Calculated properties

Q: What does SOGGA give for Ba2HfNbSe6 (P4/mmm)?
A: The R(589 nm) is 36.52 %, the optical constant n at 589 nm is 2.321, the k (589 nm) is 1.897, the optical constant n at 193 nm is 1.548 and the k (193 nm) is 1.647.

Q: What does GGA-PBEsol give for C5 Hf1 Nb2 Si2 (R3m)?
A: The density of states within about 0.2 eV of the Fermi energy is 0.367 states/eV per atom.

Q: What does GGA-PBEsol give for NiAgSn2 (P21/m)?
A: The density of states within about 0.2 eV of the Fermi energy is 0.376 states/eV per atom.

Task: estimate the TASK result for a nanosheet of Mo1 O6 W1 (+0.8% biaxial strain in its plane).
Answer: calculated energy gap 2.22 eV

Task: estimate the GW (G0W0 from r2SCAN) result for orthorhombic MoF6.
Answer: calculated energy gap 7.61 eV

Q: What does N12 give for Co4 Pd1 Sc5 (P4/mmm) (-3% biaxial strain in the (001) plane, other dimensions held)?
A: The calculated energy gap is 0.00 eV.

Q: What does MACE-MPA-0 (machine-learned potential) give for Pd7 Ti2 (C2/m)?
A: The bulk modulus B0 is 149 GPa.

Q: What does HISS give for Gd1 Ge1 Pt3 (P4mm)?
A: The calculated energy gap is 0.00 eV.

Q: What does PET-OMat-S (machine-learned potential) give for WNi2 (I4/mmm)?
A: The wavenumber of the lowest-lying optical phonon at the Brillouin zone centre (negative if imaginary) is 167.1 1/cm.

Q: What does MS-B86bl give for PdIrNi2Ge2 (P-6m2)?
A: The cell volume per atom is 13.2 Å³ per atom.

Q: What does GGA-PBEsol give for Ag2 Hg6 Sr1 (Immm)?
A: The density of states within about 0.2 eV of the Fermi energy is 0.345 states/eV per atom.

Q: What does r²SCAN give for Ga2Al3P5 (R3m) (+3.6% uniaxial strain along [11-20], other dimensions held)?
A: The calculated energy gap is 1.69 eV.

Task: estimate the HISS result for Ge1 La2 Si1 Zn6 (Amm2).
Answer: calculated energy gap 0.00 eV

Q: What does PET-OMat-S (machine-learned potential) give for Au2 Mg1 Sc3 (P4/mmm)?
A: The C44 is 43.86 GPa, the Poisson's ratio from the Hill-averaged bulk and shear moduli is 0.330, the polycrystalline longitudinal sound velocity is 3.746 km/s, the transverse sound velocity vt of the polycrystalline aggregate is 1.886 km/s and the ΘD (elastic) is 229.4 K.

Task: estimate the PBEsol+DMFT result for CoNi3 (I4/mmm).
Answer: long-time d-shell moment in the paramagnet (maximum over sites) 1.374 μ_B, max. instantaneous d moment 1.783 μ_B and quasiparticle mass enhancement 1/Z 2.900

Task: estimate the HSE result for I4 K3 Rb1 (Cmmm).
Answer: ΘD (elastic) 124.0 K

Q: What does HSE give for Cd1 Mg2 Te4 Zn1 (I-42m) (+2% biaxial strain in the (001) plane)?
A: The lattice strain Δd/d0 of the (001) planes is -2.605 %.

Task: estimate the revTPSS result for In2 Se1 (Pnnm).
Answer: density of states within about 0.4 eV of the Fermi energy 0.309 states/eV per atom

Q: What does BLYP give for C1 Cu1 N1 (P6mm) (remark: doubtful: it relaxed to a cell whose proportions differ from the given one's by over 8%)?
A: The directionally averaged hole effective mass (harmonic mean) is 3.247 m₀.

Task: estimate the PET-MAD-S 1.6 (machine-learned potential) result for Al8 As4 Ga1 In1 P6 (Pm) (remark: without LO-TO splitting).
Answer: top zone-centre optical mode 457 1/cm

Q: What does HSEsol give for Ca1 Ge4 La1 Rh4 (P4/mmm)?
A: The density of states within about 0.2 eV of the Fermi energy is 0.295 states/eV per atom.

Task: estimate the MACE-MPA-0 (machine-learned potential) result for Al3 Ga1 Mn4 Nb4 Ni4 (P-43m).
Answer: bulk modulus B0 148 GPa

Task: estimate the r²SCAN result for CoCu5Ni2 (I4/mmm).
Answer: cell volume per atom 11.2 Å³ per atom

Task: estimate the r2SCAN+D3(BJ) result for Li5 Sc4 Zr1 (P4/mmm).
Answer: formation energy 0.26 eV atom⁻¹